First-principles data

When Y on In's site in bixbyite In2O3 (space group Ia-3) (C2-symmetric In site, charge +2, no free-carrier scattering, 1e20 defects/cm³) is calculated with PBEsol (partly with r2SCAN force constants) + T-matrix and Boltzmann transport (remark: the same calculation in r2SCAN missed its lab check on dopants that give free carriers; the defect's scattering is probably a little low), the avg. phonon-defect scattering rate (ΔIFC only, f = 0.5 THz) is 0.11 ns⁻¹, the avg. phonon-defect scattering rate (ΔIFC only, f = 1 THz) is 1.6 ns⁻¹, the avg. phonon-defect scattering rate (ΔIFC only, f = 1.5 THz) is 8.7 ns⁻¹, the avg. phonon-defect scattering rate (ΔIFC only, f = 2 THz) is 31 ns⁻¹, the avg. phonon-defect scattering rate (ΔIFC only, f = 3 THz) is 82 ns⁻¹ and the avg. phonon-defect scattering rate (ΔIFC only, f = 4 THz) is 78 ns⁻¹.

We ran binary-encounter-Bethe (BEB) theory on G0W0 levels//ωB97X-D3(BJ) on gaseous SnCl2(AsH3) (name: (arsine)dichlorotin) (remark: this method missed its lab check) and found that its total electron ionization (EI) cross-section maximum is 17.2 Å².

When an O atom (bonded to 2 In and 2 Zn; 2.90 Å from the defect) at an O vacancy holding one H (charge +1; as H on metal; the missing O was bonded to 3 In and 1 Zn; nearest metals Zn at 1.9 Å, In at 2.1 Å, In at 2.2 Å, In at 2.8 Å and Zn at 3.0 Å) in amorphous In-Ga-Zn-O (In:Ga:Zn = 5:1:3) is calculated with DFT (r2SCAN) (remark: not checked against measurements; a learned potential made the glass; without the cell's charged background, about 0.2 eV higher per unit of positive charge; with the core hole its sign may differ), the O 1s BE shift (initial state only) vs. mean O BE of the defect-free film is -0.36 eV and the defect-induced initial-state shift in the O 1s binding energy of the same atom is 0.09 eV.

We ran RPBE//r2SCAN+rVV10 on the etch step *NH + HF(g) → F (on 1 Ti) + *NH-H (HF splitting its H-F bond) on TiN(111), with a full layer of NH in the places of the next N (surface area of 0.93 nm² per cell) (remark: not checked against measurements) and found that its adsorption energy of the unreacted molecule (negative = exothermic) is -0.15 eV.

We ran binary-encounter-Bethe (BEB) theory on G0W0 levels//ωB97X-D3(BJ) on gaseous AlBr2 (name: aluminium dibromide) (remark: not checked against measurements) and found that its total electron-impact ionization cross section Q_ion(70 eV) is 11.7 Å², its total electron-impact ionization cross section Q_ion(100 eV) is 10.7 Å², its total electron-impact ionization cross section Q_ion(200 eV) is 7.82 Å², its total electron-impact ionization cross section Q_ion(500 eV) is 4.29 Å² and its total electron-impact ionization cross section Q_ion(1000 eV) is 2.53 Å².

We ran HSE06 ΔSCF on r2SCAN geometries on the nearest metal to an H on metal at an O vacancy holding one H (charge +1) in amorphous In-Ga-Zn oxide (In:Ga:Zn = 3:1:1) (remark: not checked against measurements; a learned potential made the glass; without the cell's charged background, about 0.2 eV higher per unit of positive charge) and found that its mean Zn 2p core-level binding-energy shift over 6 Zn sites (relative to the Zn mean in the defect-free film) is 0.30 eV, its minimum Zn 2p core-level binding-energy shift over 6 Zn sites (relative to the Zn mean in the defect-free film) is 0.00 eV and its E_b(Zn 2p, highest of 6 Zn sites) − E_b(Zn 2p, defect-free film mean) is 0.63 eV.

We ran harmonic transition-state theory on r2SCAN+rVV10//rev-vdW-DF2 on the reaction SiH3Cl* → SiH3* + Cl* on Si-terminated TaSi2(10-12) precovered with 6.5 I per nm² (1.53 nm² cell) (remark: the same calculation in rev-vdW-DF2 missed its lab check on clean surfaces' barriers; the surface itself rearranges; the layer rearranges into a higher form than its reference, and a lower one may exist; an adsorbed state may be short-lived; the barrier may be far too high, as the path may not begin at the reactant's lowest pose; the search may have missed a lower arrangement of the layer) and found that its log10 of the reverse rate constant in s⁻¹ at 300 °C, per site at unit coverages is 5.2.

We ran RPBE on r2SCAN geometries on Re diffusion via vacancies in Mo2C (space group Pbcn) (replacing molybdenum, paired with a molybdenum vacancy, with a < c < b) (remark: not checked against measurements; activation energies built on it missed their lab check) and found that its migration energy in the (010) plane is 2.72 eV, its upper-bound activation energy for migration in three dimensions is 3.15 eV and its energy of the highest solute–vacancy exchange transition state above the lowest-energy solute–vacancy pair is 2.72 eV.